Simulation summary

GFN1-xTB (tight binding) run on fluorite-type cobalt disilicide [Fm-3m] finished: lowest zone-centre optic mode frequency (negative when imaginary) = 307.2 cm-1